compound & space group & system & functional & remark & result \\
\hline
monoclinic hafnium zirconium tungsten carbide Hf₂ZrWC₄ & C2/m, monoclinic & (100) in-plane biaxial strain of -1.5%, no out-of-plane cell relaxation & SevenNet-l3i5 (machine-learned potential) & - & strain energy per atom 10.55 meV atom⁻¹; average in-plane stress (tensile positive) -9.555 GPa \\
monoclinic lithium nickel tantalum oxide LiNiTaO₄ & C2, monoclinic & - & DFT (r2SCAN) & - & magnetization M 0.14 Bohr magnetons per atom \\
orthorhombic intermetallic ErHf₂Zr & Pmm2, orthorhombic & - & SevenNet-0 (machine-learned potential) & - & average volume per atom 24.3 Å³ per atom \\
W2Mo2S5Se3 & P3m1 & +3.6% biaxial strain in the (0001) plane, other dimensions held & r²SCAN+D3(BJ) & - & minimum optical phonon frequency ω_min at the Γ point (imaginary modes negative) 15.37 cm-1 \\
hexagonal vanadium tungsten carbide VWC₂ & P6̄m2, hexagonal & - & DFT (r2SCAN) & - & average volume per atom 11.4 Å³ per atom \\
trigonal Al₃P₂As & P3m1, trigonal & - & r²SCAN+D3(BJ)-ATM & - & transverse elastic wave velocity in the polycrystal 4.160 km/s; Debye temperature (elastic) 498.4 K \\
trigonal ordered Hf₀.₅Zr₀.₅S₂ & P3̄m1, trigonal & ε_[11̄00] = -1.6%, uniaxial & PBE+D3(BJ) & - & average volume per atom 21.4 Å³ per atom \\
NaSbSeTe & - & ultrathin sheet & HSEsol & - & ionization potential (IP) 4.84 eV \\
rhombohedral intermetallic Au₄InBi & R3, rhombohedral & - & PET-OMAD-S (machine-learned potential) & without LO-TO splitting & highest Γ-point phonon frequency 173 cm-1 \\
rhombohedral ordered Al₀.₅In₁.₅O₃ & R3, rhombohedral & - & SevenNet-0 (machine-learned potential) & - & average volume per atom 12.0 Å³ per atom \\
tetragonal Y₄Pd₄SiBi & P4/m, tetragonal & - & DFT-PBE & - & calculated density 7.692 g cm⁻³; average distance from each atom to its closest neighbor 2.824 Å; a-axis length 7.519 Å; c 3.888 Å; ⟨dNN⟩ (Si site, 4-fold coordination) 2.847 Å \\
BiSbSe₂Te & - & ultrathin sheet, +2% uniaxial strain along the shortest lattice vector & PBE+D3(BJ) & - & ionization potential (IP) 5.57 eV \\
Pb3ZrTi2O9 & Pmm2 & +1.5% uniaxial strain along [100] & DFT-PBEsol & doubtful & conduction-band effective mass 1.04 m_0 \\
trigonal barium zirconium tin oxide Ba₃ZrSn₂O₉ & P3̄m1, trigonal & - & DFT-PBE & - & VRH shear modulus G 88.33 GPa; polycrystalline Young's modulus (Hill) 219.0 GPa; elastic tensor component C11 257.6 GPa; elastic tensor component C12 81.32 GPa; elastic tensor component C13 82.18 GPa \\
monoclinic intermetallic FeCo₂Pt & Cm, monoclinic & - & SevenNet-l3i5 (machine-learned potential) & - & minimum optical phonon frequency ω_min at the Γ point (imaginary modes negative) 38.60 cm-1 \\
SnGe & Fmmm & - & DFT-PBE & - & a-axis length 5.481 Å; lattice parameter b 6.101 Å; c 11.52 Å; calculated density 6.596 g cm⁻³; average distance from each atom to its closest neighbor 2.727 Å; shortest Sn–neighbor distance in the first coordination shell 2.858 Å \\